Simulation summary

crystal  space group  system  theory  remark  result
Fr8Hg2AsP3  Pm  -  r2SCAN  -  E_f -0.45 eV/atom
InGaAl8N10  P4/m  -  LDA  -  E_f -1.27 eV/atom
Rh2ZnIn5  No. 84  -  PET-OMAD-S (machine-learned potential)  -  VRH shear modulus G 41.74 GPa; VRH-averaged elastic modulus E 108.8 GPa; single-crystal elastic constant C11 147.5 GPa; single-crystal elastic constant C12 64.62 GPa; single-crystal elastic constant C13 74.46 GPa; single-crystal elastic constant C33 112.2 GPa
Cs2Li3GaO4  No. 72  sodium on the lithium site (Na_{Li}) (site 2 of 2), 1 in 12  PBEsol  -  substitution energy E_sub 1.20 eV
Cs2NaTlF6  No. 225  neutral sodium self-interstitial (Na_{i}), 40-atom cell  r2SCAN  doubtful  net magnetic moment of the simulation cell (spin only) 0.926 μB; largest on-site spin moment 0.115 μB
L1₁-ordered PtCu  -  -  LDA  -  near-Fermi-level density of states (DOS, window half-width ≈ 0.4 eV) 0.534 states/eV per atom
Nb4Mo(1 1 0) slab  No. 87  5.1 Å film  SevenNet-l3i5 (machine-learned potential)  -  surface formation energy 2.25 J m⁻²
La2YO3  P-3m1  neutral Y-on-La antisite, 24-atom cell  PBEsol  -  near-Fermi-level density of states (DOS, window half-width ≈ 0.4 eV) 0.416 states/eV per atom
TiTa2Ge6  -  (001) slab, about 14 Å thick ({0001} on the underlying hexagonal axes), with Mo for the outermost Ta  r2SCAN  -  near-Fermi-level density of states (DOS, window half-width ≈ 0.2 eV) 0.598 states/eV per atom
Cs2NaTiCl6  -  (110) film, about 11 Å thick, with I for the outermost Cl  PBEsol  -  largest on-site spin moment 1.032 μB
Sc6InGa5  No. 71  neutral vacant scandium site (Va_{Sc}) (next to 6 Ga, 2 In and 6 Sc), 24-atom cell  r2SCAN  -  near-Fermi-level density of states (DOS, window half-width ≈ 0.4 eV) 0.575 states/eV per atom
α-copper(I) gallium oxide  -  zirconium on the copper site (Zr_{Cu}), 7.69% Zr  r2SCAN  -  length of lattice vector a 2.971 Å; unit-cell edge length c 17.38 Å; mean dopant–neighbour distance over the 2 closest atoms 2.051 Å; ΔV/V (per-atom volumes) 1.694 %